{"formula": "TiN", "sg": "Fm-3m", "case": "solute Rh atoms, element-rich limits at μ_i = μ_i(pure element) or where a vacancy formation energy reaches zero, other compounds neglected", "xc": "PBEsol on r²SCAN geometries", "remark": "the same calculation in r2SCAN missed its lab check", "equilibrium activation energy of diffusion by Ti vacancies, from its most stable site (Ti-rich) [eV]": 5.96, "equilibrium activation energy of diffusion by N vacancies, from its most stable site (Ti-rich) [eV]": 3.30, "equilibrium activation energy of diffusion by Ti vacancies, from its most stable site (N-rich) [eV]": 2.66, "equilibrium activation energy of diffusion by N vacancies, from its most stable site (N-rich) [eV]": 10.16}
{"formula": "TiSi2", "sg": "Cmcm", "case": "solute Sc atoms, element-rich limits at μ_i = μ_i(pure element) or where a vacancy formation energy reaches zero, other compounds neglected", "xc": "optB86b-vdW on r²SCAN geometries", "remark": "the same calculation in r2SCAN missed its lab check; this route is in doubt", "equilibrium activation energy of diffusion by Ti vacancies, from its most stable site (Ti-rich) [eV]": 8.09, "equilibrium activation energy of diffusion by Ti vacancies, from its most stable site (Si-rich) [eV]": 6.02}